Simulation summary

Within r²SCAN, cubic yttrium indium oxide Y3In5O12 in No. 230 is found to have a formation energy per atom of -2.50 eV per atom.
TiSe5 in Cmcm was studied in r²SCAN, where its compression modulus equals 23 GPa.
The (010) surface of MnCo6Al5 in Cmmm was studied in r²SCAN, where its work function equals 4.88 eV.
Y2SiSe in Cmcm was studied in r²SCAN+rVV10, where its first-step O2 uptake by mass equals 2.8 %.
Within r²SCAN, the (10-1) face of monoclinic iron rhodium sulfide FeRhS4 in No. 14 is found to have a work function of 5.24 eV.
orthorhombic B4O7Zn in No. 63 was studied in r²SCAN, where its compression modulus equals 237 GPa.
Within r²SCAN, orthorhombic IrCu3 intermetallic in No. 62 is found to have a formation energy per atom of 0.03 eV per atom.
trigonal sodium niobium selenide NaNb6Se8 in No. 147 was studied in r²SCAN, where its compression modulus equals 84 GPa.
Within r²SCAN, monoclinic ordered Sr0.5Ca0.5O2 in No. 12 is found to have a formation energy per atom of -2.08 eV per atom.
Mn5Si3-type Si3Ti5 was studied in r²SCAN, where its crystal density equals 4.38 g cm⁻³, its decomposition energy (negative if stable) equals -37 meV atom⁻¹, its E_coh per atom equals 5.48 eV per atom and its total DOS at the Fermi energy equals 0.49 per eV per atom. Measurements on Si3Ti5 (P63/mcm) find a density of 4.3 g/cm³.
hexagonal Sc2Tc3Fe intermetallic in No. 194 was studied in r²SCAN, where its energy lowering from the most stable collinear to a spiral spin structure equals 0.0 meV per magnetic atom, its turn angle per unit length of the magnetic spiral equals 0 ° per nm and its angular deviation δθ from collinearity for the nearest twisted spin pair in the magnetic spiral equals 0.00 deg.
tetragonal strontium rhenium oxide SrReO4 in No. 88 was studied in r²SCAN, where its compression modulus equals 73 GPa.
Within r²SCAN, rhombohedral Y4Cd3In intermetallic in No. 166 is found to have a V/N of 26.2 A^3/atom.
orthorhombic zirconium tin selenide ZrSn2Se4 in No. 55 was studied in r²SCAN+rVV10, where its net magnetic moment μ equals 0.00 μ_B/atom.
tetragonal BrLiO4 in No. 82 was studied in HSE06, where its calculated electronic band gap equals 6.02 eV.
Within HSE06, LiH3As2O7 in C2/m is found to have a calculated electronic band gap of 5.72 eV.